{"formula": "MgPbS2", "sg": "R-3m", "case": "(11-20) surface, 5.8 Å film", "xc": "PBEsol", "ionization energy [eV]": 4.29}
{"formula": "K4InBr5", "sg": "I4/m, no. 87", "case": "(001) surface, 9.8 Å film", "xc": "r2SCAN+D4", "ionization energy [eV]": 5.18}
{"formula": "Cs2ReFBr5", "sg": "I4mm, no. 107", "case": "(100) surface, 11.2 Å film", "xc": "r2SCAN", "remark": "not the ground state", "ionization energy [eV]": 5.87}
{"formula": "Sb2Te5", "case": "neutral Te vacancy (3-fold site) in a sheet, 35-atom cell", "xc": "LDA", "ionization energy [eV]": 4.79}
{"formula": "Na2Cu2ZrS4", "sg": "C2/m, no. 12", "case": "(010) surface, 3.7 Å film", "xc": "HSE12s", "ionization energy [eV]": 5.90}
{"formula": "Sb2S3", "case": "neutral S vacancy (site 2 of 3) in a sheet, 30-atom cell", "xc": "LDA", "ionization energy [eV]": 4.90}
{"formula": "MgZnO2", "sg": "Pna21, no. 33", "case": "(100) surface, 11.3 Å film", "xc": "PBEsol", "ionization energy [eV]": 5.60}
{"formula": "Hf3N4", "sg": "R-3m", "case": "(11-20) surface, 8.5 Å film", "xc": "HSE03", "ionization energy [eV]": 3.68}